DFT results

Compound; Space group; System; Functional; Remark; Result
ordered NbS1.5Se0.5; P3m1, #156; -; PBE+D3(BJ); -; density of states within about 0.2 eV of the Fermi energy 0.880 states/eV per atom
Ag3Cu3N2; P-4m2, #115; uniaxially strained by +1.5% along [110]; PET-OMat-S (machine-learned potential); -; "strain-induced change in total energy 0.485 meV atom⁻¹; longitudinal stress in uniaxial tension (+) or compression (−) 0.615 GPa"
NiRu; P4/mmm, #123; in the RuIr lattice; PBEsol; -; "density of states within about 0.2 eV of the Fermi energy 1.629 states/eV per atom; ⟨vF⟩ 3.240 10⁵ m/s; highest spin moment of any atom 0.000 Bohr magnetons"
B4FeNi3; Pm, #6; -; PET-OMat-S (machine-learned potential); -; lowest zone-center optical phonon frequency (negative if imaginary) 182.6 cm⁻¹
HfO8TiZr2; Pm, #6; (100)-plane biaxial strain: -2.25%, cell clamped out of plane; PBEsol; doubtful; electron band mass 3.28 m₀
Pt4Ni2Ge2Si; Amm2; -1% biaxial strain in the (001) plane; PET-OMat-S (machine-learned potential); -; V/N 14.4 Å^3/atom
Se; Pbam, #55; -; r2SCAN; doubtful: it includes the strain energy of another functional's geometry; total energy with respect to the C2/m structure -27.01 meV atom⁻¹
CaZrPd2Pb; Cmmm; at 1 GPa; PBEsol; -; calculated electronic band gap 0.00 eV